Calculated properties

NaTaO3 (sodium metatantalate) [R3c, no. 161] by HSE06 => calculated bandgap 3.92 eV [observed: NaTaO3 (orthorhombic, Pnma): band gap 4.1 eV (direct)]
TiPt2S3Se3 [Cm, no. 8], -0.75% equibiaxial strain in (001) by RS-DDH => calculated bandgap 0.90 eV